Crystal	Space group	Case	Method	Remark	Highest phonon wavenumber at q = 0 (without LO–TO splitting) [cm⁻¹]
MgHg3Se4	I-42m	-	r2SCAN meta-GGA	without LO-TO splitting	275
trigonal Al8LaSc3	P3m1, trigonal	-	DFT (PBEsol)	without LO-TO splitting	432
trigonal Ge2NiF6	P-3, trigonal	-	r²SCAN+rVV10	without LO-TO splitting	481
tetragonal ScLaSe2	P4/mmm, tetragonal	-	DFT (PBEsol)	without LO-TO splitting	228
orthorhombic GeS2	Fdd2, orthorhombic	+1.6% uniaxial strain parallel to [010]	DFT (PBEsol)	without LO-TO splitting	428
rhombohedral Pb2GeSn	R-3m, rhombohedral	-	DFT-LDA	without LO-TO splitting	234
orthorhombic CrLaSi2	Cmcm, orthorhombic	-	r2SCAN meta-GGA	not the ground state; without LO-TO splitting	370
orthorhombic AlB2P2As	Imm2, orthorhombic	at 7.5 gigapascals	r2SCAN meta-GGA	without LO-TO splitting	750
tetragonal Al2NiTi	P4/mmm, tetragonal	-	r2SCAN meta-GGA	without LO-TO splitting	412
cubic AlAg2KF6	Fm-3m, cubic	-	PET-MAD-S 1.6 (machine-learned potential)	without LO-TO splitting	625
tetragonal AuNi2La3	P4/mmm, tetragonal	in the Y3Ni2Au lattice	HISS	without LO-TO splitting	142
orthorhombic PbSi3CGe3	Amm2, orthorhombic	-	r2SCAN meta-GGA	without LO-TO splitting	605